First-principles data

## antiperovskite GeOSr3 in Pnma
DFT (r2SCAN) results
energy of formation: -1.6 eV per atom

## TaMo intermetallic in P4mm, neutral Mo vacancy (next to 9 Mo and 5 Ta), 24-site supercell, μ_Ta at the Ta-rich limit
DFT (PBEsol) results
defect formation energy: 3.8 eV

## Co2Ni2Cu in P-3m1
DFT (PBEsol) results
elastic constant C13: 122.6 GPa
elastic constant C33: 408.2 GPa
elastic constant C44: 82.05 GPa
largest spin moment on one atom: 1.649 μB
Poisson's ratio (Hill average): 0.301
longitudinal speed of sound in a polycrystal: 6.144 km/s

## Cr5MnRh6 intermetallic in Cmmm, Fe substitutional on Cr (site 3 of 3), substituted fraction x = 1/15
DFT (PBEsol) results
remark: not the ground state; doubtful
lattice constant a: 3.726 Å
lattice constant b: 11.25 Å
lattice constant c: 7.221 Å
mean distance from the doped site to its 12 nearest neighbours: 2.624 Å
change in volume per atom: -0.206 %

## SnTe3 in P4/nmm, (100) surface, 4.4 Å film
hybrid DFT (HSE06) results
remark: doubtful: it includes the strain energy of another functional's geometry
surface energy: 0.2 J/m²

## LuAuSi (lutetium gold silicide) in P-6m2, (11-20) surface, 6.4-Å-thick slab
r²SCAN+SOC results
remark: doubtful
density of states within about 0.2 eV of the Fermi level: 0.350 states/eV per atom

## CaO5TeZn in C2/c, Cd substitutional on Zn, substituted fraction x = 1/4
evGW0@r²SCAN results
calculated widest gap near the Fermi level: 4.365 eV
calculated gap between filled and empty levels: 4.365 eV

## monoclinic distrontium silicate, Ge substitutional on O (site 3 of 4), substituted fraction x = 1/16
DFT (r2SCAN) results
substitution energy: 8.9 eV

## Rb2NaAlH6 (rubidium sodium aluminum hydride) in Fm-3m, Sn substitutional on Al, substituted fraction x = 1/4
TM results
remark: doubtful: the cell isn't fully relaxed
net spin moment of the cell: 0.482 μB
largest spin moment on one atom: 0.100 μB

## Co2NiAl intermetallic in R3m
PET-OMat-S (machine-learned potential) results
volume: 12 Å³ per atom

## SrNi2Si2N in I4/mmm, neutral Si-on-Ni antisite, 30-atom cell, from the pure elements
SevenNet-l3i5 (machine-learned potential) results
defect formation energy: 0.8 eV

## SrCa2Te3 (strontium calcium telluride) in P-3m1, P substitutional on Te (next to 6 Ca), with 16.7% phosphorus
SCAN results
net spin moment of the cell: 1 μB

## CuMnGaS3 (copper manganese gallium sulfide) in P1, neutral Cu-on-S antisite (next to 2 Cu, 1 Ga and 1 Mn), 36-atom supercell
DFT (PBEsol) results
net spin moment of the cell: 1 μB
largest spin moment on one atom: 3.917 μB

## Mo2SSe2Te, Cl substitutional on S in a sheet, substituted fraction x = 1/6
hybrid DFT (HSE06) results
calculated widest gap near the Fermi level: 1.540 eV
calculated gap between filled and empty levels: 0.000 eV

## MnCo2Al in Fm-3m, Cu substituting for Co, 25% Cu
WC results
density of states within about 0.4 eV of the Fermi level: 0.590 states/eV per atom
spin polarisation near the Fermi level: 25.84 %
net spin moment of the cell: 8.491 μB
largest spin moment on one atom: 2.811 μB

## TaNi6Cu5 intermetallic in P2/m
DFT (PBEsol) results
density of states within about 0.4 eV of the Fermi level: 0.659 states/eV per atom
shear modulus (Hill average): 76.76 GPa
Young's modulus (Hill average): 204.8 GPa
Poisson's ratio (Hill average): 0.334
longitudinal speed of sound in a polycrystal: 5.435 km/s
transverse speed of sound in a polycrystal: 2.713 km/s

## Bi3InSb2Te9 in Cm
r²SCAN+D3(BJ) results
volume: 34 Å³ per atom

## Ga4P3Sb(010) surface in Cm, 7.9-Å-thick slab
DFT (r2SCAN) results
surface energy: 0.7 J/m²

## CCr2N3W2 in P-6m2
DFT (r2SCAN) results
lattice constant a: 2.793 Å
lattice constant c: 10.91 Å

## Cd2MgSSe2 in Immm
DFT (PBEsol) results
volume: 21 Å³ per atom

## SrRh4Ga6 intermetallic in P-6m2, neutral Ga vacancy (5-fold site), 33-atom supercell
DFT (PBEsol) results
density of states within about 0.4 eV of the Fermi level: 0.451 states/eV per atom

## GaAl2B2N5 in Imm2, (010) surface, 14.3 Å film
DFT (r2SCAN) results
ionization potential: 4.3 eV

## Na2PtTe2 (sodium platinum telluride) in Cmc2_1, I substitutional on Te (5-fold site), substituted fraction x = 1/12
DFT (PBEsol) results
substitution energy: 0.4 eV

## Ti2TaGe (titanium tantalum germanide) in P4/mmm
r²SCAN+SOC results
energy of formation: -0.4 eV per atom

## Nb12Fe2PdRu intermetallic in Fm-3
DFT-LDA results
density of states within about 0.4 eV of the Fermi level: 0.892 states/eV per atom

## Mo2SeTe3 in P2/m, sheet, 1 layer
rVV10 results
energy of formation: -0.2 eV per atom

## MgBrAt in C2/m, sheet, 2 layers
optPBE-vdW results
ionization potential: 5.9 eV

## La2NiZnO6 (lanthanum nickel zinc oxide) in C2/m, neutral H at an interstitial site, 40-atom simulation cell, with respect to the elemental phases
r²SCAN+rVV10 results
defect formation energy: 0.3 eV

## Co4CuFePd5Pt in Pm
DFT (r2SCAN) results
volume: 13 Å³ per atom

## MgHg3Te4 (magnesium mercury telluride) in Pmn2_1
GW (G0W0 from r²SCAN) results
calculated widest gap near the Fermi level: 0.662 eV
calculated gap between filled and empty levels: 0.662 eV

## Ti2Ni3Si4 (titanium nickel silicide) in P-3m1, Zr substitutional on Ti, substituted fraction x = 1/8
DFT-LDA results
density of states within about 0.4 eV of the Fermi level: 0.432 states/eV per atom

## PtAu intermetallic in Cmmm, (100) surface, 5.6-Å-thick slab
HSEsol results
calculated band gap: 0.0 eV
experiment: bulk Au0.5Pt0.5 (alloy): band gap = 0 eV (metallic, no gap)